Computed values

the gas-phase reaction In(nPr)Cl2 → InHCl2 + propene by PBE0-D3(BJ) (remark: not checked against measurements) -> one-step enthalpy of the transition state relative to the reactants at 298 K 187.3 kJ mol⁻¹, one-step entropy change on activation at 298 K and 1 bar -14 J/(mol K)
the gas-phase silylation Rh(EtCp)(CO)2 + SiH4 → Rh(SiH3)(CO)2 + EtCpH, EtCpH: 1-ethylcyclopentadiene by PBE0-D3(BJ)//ωB97X-D3(BJ) (remark: not checked against measurements; the saddle lies below the separated products; part of the path wasn't followed, so the barrier may be higher) -> H(TS) − H(separated reactants) at 298 K on the singlet (S = 0) surface 118.3 kJ mol⁻¹
gas-phase abstraction Ir(EtCp)(chd) + OH → Ir(cyclo[C(CHCH3)CHCHCHCH])(chd) + H2O, chd: 1,3-cyclohexadiene by PBE0-D3(BJ)//ωB97X-D3(BJ) (remark: the same calculation in ωB97M-V missed its lab check on activation energies) -> activation enthalpy ΔH‡ at 298 K for the doublet pathway from isolated reactants -30.0 kJ mol⁻¹
gas-phase reaction Si(OMe)3(OEt) → SiH(OMe)3 + MeCHO by ωB97M-V//PBE0-D3(BJ) (remark: not checked against measurements) -> one-step enthalpy of the transition state relative to the reactants at 298 K 302.0 kJ mol⁻¹, single-step barrier height in Gibbs free energy at 298 K and 1 bar 307 kJ mol⁻¹, single-step barrier height in Gibbs free energy at 500 K and 1 bar 309 kJ mol⁻¹, single-step barrier height in Gibbs free energy at 700 K and 1 bar 310 kJ mol⁻¹
gas-phase abstraction Ru(CH2CHCHCH2)(PhEt) + CH3 → Ru(cyclo[C(CHCH3)CHCHCHCHCH])(CH2CHCHCH2) + CH4, PhEt: ethylbenzene by r²SCAN-D4//ωB97X-D3(BJ) (remark: the same calculation in ωB97M-V missed its lab check on activation energies) -> activation enthalpy ΔH‡ at 298 K for the doublet pathway from isolated reactants 22.7 kJ mol⁻¹
gas-phase reaction Be(NMe2)2 → BeH(NMe2) + MeN=CH2 by CCSD(T)//PBE0-D3(BJ) (remark: not checked against measurements; the saddle lies below the separated products) -> one-step enthalpy of the transition state relative to the reactants at 298 K 169.8 kJ mol⁻¹
gas-phase reaction Ir(EtCp)(CO)2 + NH3 → Ir(NH2)(CO)2 + EtCpH by ωB97M-V//PBE0-D3(BJ) (remark: not checked against measurements; the saddle lies below the separated products; the barrier from the reactants' complex may be much higher) -> single-step enthalpy of the transition state relative to separated reactants at 298 K 127.9 kJ mol⁻¹, apparent Gibbs free energy barrier of the single step at 298 K and 1 bar, relative to infinitely separated reactants 175 kJ mol⁻¹, apparent Gibbs free energy barrier of the single step at 500 K and 1 bar, relative to infinitely separated reactants 208 kJ mol⁻¹, apparent Gibbs free energy barrier of the single step at 700 K and 1 bar, relative to infinitely separated reactants 241 kJ mol⁻¹
gas-phase abstraction Ir(EtCp)(chd) + OH → Ir(cyclo[C(CH2CH2)CHCHCHCH])(chd) + H2O, chd: 1,3-cyclohexadiene by r²SCAN-D4//ωB97X-D3(BJ) (remark: the same calculation in ωB97M-V missed its lab check on activation energies) -> activation enthalpy ΔH‡ at 298 K for the doublet pathway from isolated reactants -34.9 kJ mol⁻¹
the gas-phase reaction SnI4 + HF → SnFI3 + HI by PBE0-D3(BJ) (remark: not checked against measurements; the barrier from the reactants' complex may be much higher) -> single-step enthalpy of the transition state relative to separated reactants at 298 K 85.4 kJ mol⁻¹, ΔS^‡ of the elementary step at 298 K and 1 bar, vs. separated reactants -125 J/(mol K)
gas-phase reaction Te(OtBu)2 → Te(OH)(OtBu) + Me2C=CH2 by r²SCAN-D4//PBE0-D3(BJ) (remark: not checked against measurements) -> one-step enthalpy of the transition state relative to the reactants at 298 K 186.6 kJ mol⁻¹
gas-phase reaction B(OiPr)3 + H2O → B(OH)(OiPr)2 + iPrOH by PBE0-D3(BJ) (remark: not checked against measurements; the barrier from the reactants' complex may be much higher) -> single-step enthalpy of the transition state relative to separated reactants at 298 K 84.2 kJ mol⁻¹, ΔS^‡ of the elementary step at 298 K and 1 bar, vs. separated reactants -153 J/(mol K)
gas-phase protolysis Rh(C2H4)2Cp + N2H4 → Rh(NH2NH)(C2H4)2 + CpH by r²SCAN-D4//ωB97X-D3(BJ) (remark: the same calculation in ωB97M-V missed its lab check on activation energies; the saddle lies below the separated products) -> H(TS) − H(separated reactants) at 298 K on the singlet (S = 0) surface 101.0 kJ mol⁻¹
the gas-phase reaction Al(iPr-amd)Cl2 → AlHCl2 + CH3CH(CH3)NC(CH3)NC(CH3)CH3, iPr-amd: N,N'-diisopropylacetamidinate by optB88-vdW//PBE0-D3(BJ) (remark: the same calculation in ωB97M-V missed its lab check on main-group barriers; the saddle lies below the separated products; a bond opens before this saddle, over an unknown barrier) -> Eyring activation enthalpy at 298 K (single step) 159.1 kJ mol⁻¹
Al(C2H5)3 + OH → Al(CH3CH)(C2H5)2 + H2O (abstraction, gas phase) by ωB97M-V//ωB97X-D3(BJ) (remark: this method missed its lab check on activation energies; the saddle lies below the separated products) -> activation enthalpy ΔH‡ at 298 K for the doublet pathway from isolated reactants -132.5 kJ mol⁻¹
gas-phase protolysis Rh(C2H4)2Cp + HCl → Rh(C2H4)2Cl + CpH by r²SCAN-D4//ωB97X-D3(BJ) (remark: the same calculation in ωB97M-V missed its lab check on activation energies; the saddle lies below the separated products; a lower saddle may exist) -> H(TS) − H(separated reactants) at 298 K on the singlet (S = 0) surface 78.4 kJ mol⁻¹
the gas-phase reaction In(tBu)Cl2 → InHCl2 + Me2C=CH2 by r²SCAN-D4//PBE0-D3(BJ) (remark: not checked against measurements) -> one-step enthalpy of the transition state relative to the reactants at 298 K 201.3 kJ mol⁻¹